{"formula": "Na2FrP", "sg": "Pmmn", "xc": "DFT (PBEsol)", "bulk modulus B0 [GPa]": 16}
{"formula": "CoSi4", "sg": "P3121", "case": "Sn at the Si position (site 2 of 3), 1 in 24", "xc": "optPBE-vdW", "remark": "doubtful: it includes the strain energy of another functional's geometry", "substitutional energy [eV]": 0.7}